rVV10 gives W<sub>3</sub>Te<sub>2</sub>S<sub>4</sub> (P1) a volume of 21.5 Å³/atom.